[HSE06] 4H-SiC (P6_3mc, no. 186), Co_i, ground-state configuration in each charge state (remark: not checked against measurements): ε(+/-) − E_v = 2.01 eV, pressure coefficient of the energy separation from the VBM up to the (+1/-1) level = -1 meV/GPa, pressure dependence of the (+1/-1) level depth below E_C, d(E_C − E_T)/dP = 3 meV/GPa
[PBEsol on r²SCAN geometries] TiB2 (P6/mmm), Mo migration by the vacancy mechanism, on Ti's site, paired with a vacancy of Ti (remark: the same calculation in r2SCAN missed its lab check; may not be converged with the cell's size): diffusion activation energy at constant vacancy concentration = 7.01 eV
[RPBE//r²SCAN+rVV10] W(110) with 3.5 Cl per nm² on its terrace, etch step *WOCl3 + *Cl → WOCl4(g) (the W is an adatom, and takes Cl from the terrace), 1.13 nm² cell (remark: not checked against measurements; its electronic state is in doubt): energy to desorb the gaseous product from its lowest-energy adsorbed form found = 2.51 eV
[HISS] a Si dangling bond (backed by one Ge, one O and one Si) with added SH near the interface of HfO2/SiO2 on Si0.75Ge0.25(001) strained to Si, 0.6 Å into the Si0.75Ge0.25 from interface 1, the upper (001) face of Si0.75Ge0.25 against SiO2 (remark: one site in one model; shallow levels aren't counted; a lower structure may be missing): stable charge state for E_F from E_V to E_C in Si0.75Ge0.25 = 0.00 e
[detailed balance with unit sticking on optB88-vdW//rev-vdW-DF2] MoOBr bound to the silicon-terminated (10-11) face of hexagonal-phase MoSi2 (remark: the same calculation in rev-vdW-DF2 missed its lab check on binding energies): log10(k_des/s⁻¹) at 200 °C = -38.6, log10(k_des/s⁻¹) at 300 °C = -28.6, log10(k_des/s⁻¹) at 400 °C = -21.5
[r²SCAN] layered hexagonal (held flat) Al0.75Sc0.25N with Gd on 16.7% of the cation sites, stress-free, one quasi-random Al28Sc12Gd8N48 cell (remark: not checked against measurements): cell parameter a = 3.521 Å, lattice parameter c = 4.489 Å
[PBEsol] TiO2 in the anatase structure, (100) layer biaxially strained by 0%, I41/amd space group (remark: not checked against measurements): E(strained) − E(stress-free) = 0.0 meV per formula unit, mean biaxial stress (negative if compressive) = 0.0 GPa
[DLPNO-CCSD(T)/CBS//B3LYP-D4 plus ωB97M-V/SMD solvation with no outer waters] [Ru(NH3)2(H2O)4]²⁺(aq) + NH3(aq) ⇌ [Ru(NH3)3(H2O)3]²⁺(aq) + H2O (remark: the same calculation in ωB97M-V/SMD missed its lab check; the method's mean absolute error on like measurements is 9.5 log units): decadic logarithm of the complexation constant at 25 °C = 8.9
[optB88-vdW//rev-vdW-DF2] surface reaction Rh(CH2CHCH2)3* + H* ⟶ Rh(CH2CHCH2)2* + CH3CHCH2* on the Al/Rh-terminated RhAl(110) slab (remark: this method puts whole depositions too far uphill): surface reaction energy ΔE, each adsorbate in its own cell = -2.22 eV
[vdW-DF2] adsorbed SiH2Cl2 on bare Mo(110), molecular adsorbate, areal density 0.89 nm⁻² (remark: the same calculation in r2SCAN+rVV10 missed its lab check; at best metastable, as a reacted form is lower in r2SCAN+rVV10): adsorption energy E_ads (negative = exothermic) = -1.43 eV
[r²SCAN+rVV10] p-OSG (SiCOH) with 2 CH3 per 3 Si (cell composition Si27C18O45H54), reaction Si-O + HCl → Si-Cl + H-O of one molecule with one Si-O bond, molecule in place ahead of cleavage of one typical 1.62 Å bond, between the attacked Si center with 3 O and 1 C ligands and a leaving O shared by 2 Si at an angle of 141 degrees (remark: the glass is a bond-switching model): Si–O distance for the scissile bond (attacked to departing atom) = 1.64 Å, distance of the molecule's chlorine atom from the attacked silicon atom = 4.11 Å, Cl(molecule)–H(transferred) distance = 1.30 Å, distance d(O–H) between the leaving and transferred atoms = 1.91 Å
[PBEsol ΔSCF on r²SCAN+rVV10 geometries] (0001) face of wurtzite-structure ZnO after hydroxylation, carrying 5.6 OH bridges per nm², surface Zn atom (bonded to 5 O; 1.1 Å below the surface's top heavy atom; one of 6 alike) (remark: the slab has an unscreened polarization field; the slab's own field lowers the top's lines by roughly 0.2 eV against the substrate's): zinc 2p3/2 core-electron binding energy shift (ΔCEBE) from the same level in the substrate = 0.35 eV
[LAK on r²SCAN geometries] amorphous In-Ga-Zn-O (In:Ga:Zn = 2:2:1), O atom (bonded to 1 Ga and 2 Zn; to 1 Ga and 3 Zn without the defect; 1.49 Å from the defect) at interstitial H (charge +1; as a hydroxyl; nearest metals Ga at 2.3 Å, Ga at 2.3 Å, Zn at 2.4 Å, Zn at 2.5 Å and In at 2.6 Å) (remark: such values missed their lab check; a learned potential made the glass; includes a lasting rearrangement of the glass; the sign means little, as η is near 1): ¹⁷O QCC (C_Q) = -3.23 MHz
[r²SCAN on r²SCAN+rVV10 geometries] hydrogenated amorphous carbon with 36 atomic percent hydrogen (simulated as C96H54), one CH4 molecule, at the limiting aperture of a single model cell, centered 1.52 Å from the closest atom of the undeformed glass, with a nearest contact of 1.38 Å from diffusant H to network H (remark: not checked against measurements; the glass is a bond-switching model): permeation barrier (highest point on the lowest-barrier path through the glass, relative to the free gas) = 3.99 eV, E_a for diffusion (highest transition state on the easiest route through the glass vs. the most stable site) = 4.08 eV
[HSE06//r²SCAN+rVV10] InP (110) surface, bare before adsorption, with 16.3 × 10¹⁴ Cl atoms/cm² adsorbed, removal of one surface atom as PCl3(g), surface unit cell of 1.47 nm² (remark: not checked against measurements; a rebuilt layer, which a real surface needn't reach; an upper bound): energy of removal at the most favourable site found, using surface ligands where any are needed = 0.24 eV
[r²SCAN+rVV10] Sc,V-codoped polar orthorhombic ZrO2 (Pca2₁) with 3.12% Sc and 3.12% V on the cation sites, fully relaxed, single Zr30ScVO64 SQS: average dynamical charge of Sc, Born (transverse) = 4.11 e, average dynamical charge of Zr, Born (transverse) = 5.39 e, average dynamical charge of V, Born (transverse) = 5.73 e, average dynamical charge of O, Born (transverse) = -2.68 e
[ωB97M-V//ωB97X-D3(BJ)] prereaction complex for the addition MoO2Cl2(g) + NH3(g) → Mo(NH2O)(OH)Cl2(g), multiplicity: singlet (remark: not checked against measurements): H_rel (298 K, separated reactants as zero) = -68.1 kJ/mol
[PBE0-D3(BJ)//ωB97X-D3(BJ)] gaseous RhO3⁻, triplet, anion of: rhodium trioxide (remark: the singlet is spin-contaminated, so the true gap is probably about twice this): singlet–triplet splitting ΔE_ST (singlet minus triplet, no ZPE) = 0.37 eV
[PBE0-D3(BJ) on r²SCAN+rVV10 geometries] phosphosilicate glass with one P to eight Si (modelled as Si32P4O74), reaction Si-O + HCl → Si-Cl + H-O of one molecule with one Si-O bond, at one 1.62 Å bond picked as typical, with the attacked Si bonded to 4 O, and the leaving O to 2 Si at an angle of 141° to the bond (remark: barely checked against measurements; the glass is a bond-switching model; other bonds change too; probably about 0.2 eV too low, to judge by coupled cluster on molecules; the highest of 2 saddles): barrier height ΔE‡ relative to the infinitely separated molecule and glass = 1.64 eV, activation energy E_a from the lowest-energy pre-reaction state at the bond = 1.49 eV
[LC-ωPBE-D3(BJ)/SMD//B3LYP-D4] reaction in which HF2⁻ cleaves the Ge–N bond of Ge(OH)3-NH2, a model fragment of an oxidised germanium nitride surface, in an aqueous medium, microsolvated by 3 extra waters, 1 mol/L etchant, associative route (remark: this method missed its lab check; the change with temperature is unreliable): per-bond log10 TST rate (rate in s⁻¹) for 1 M etchant at T = 80 °C = 6.5
[PBEsol] polar orthorhombic (Pca21) ZrO2 with Ga on 6.25% of the cation sites and compensating vacancies on 1.56% of the O sites, (001) film at +2% biaxial strain, one quasi-random Zr30Ga2O63 cell, single domain, axis 1 the long one and 3 along the polarization as counted from fluorite (remark: not checked against measurements): elastic stiffness C11 = 229 GPa, elastic stiffness C22 = 334 GPa, elastic stiffness C33 = 340 GPa, elastic stiffness C23 = 113 GPa, elastic stiffness C13 = 79 GPa, elastic stiffness C12 = 70 GPa
[HSE06 band edges on the r²SCAN+rVV10 line-up] tetragonal BaTiO3(001) thin film (space group P4mm) with gold (001) top and bottom electrodes shorted together, 17 cation planes thick, ending in TiO2, fcc Au strained to fit the film, abrupt single-domain model (remark: this method missed its lab check; sensitive to the k-mesh; carriers spilled into the film in r2SCAN+rVV10, so barriers and fields reflect a pinned band edge, not the interface): conduction-band offset from the electrode Fermi level (P away from the interface) = 0.31 eV, n-type Schottky barrier with polarisation pointing towards the interface = 0.14 eV, hole barrier Φ_h at the interface with negative bound polarization charge = 3.00 eV, p-type Schottky barrier with polarisation pointing towards the interface = 3.16 eV
[RPBE] gamma-TiCu (remark: not checked against measurements): (ħω_p,a)² = 18.9 eV², square of the intraband plasma energy along the c axis = 13.5 eV²
[PBEsol on HSE06 geometries] SiO2 on 4H-SiC(0001) and (000-1) (model 3), model's 11 Si atoms bonded to three C and one O in the 4H-SiC in a stack (remark: atoms' shifts narrowly missed their lab check; one small model of the interface; the frozen core made Si's shifts 12% too large in test molecules): mean initial-state Si 2p binding-energy shift (relative to the mean line inside the 4H-SiC) = 0.25 eV, lowest initial-state Si 2p binding-energy shift (relative to the mean line inside the 4H-SiC) = -0.02 eV, highest initial-state Si 2p binding-energy shift (relative to the mean line inside the 4H-SiC) = 0.54 eV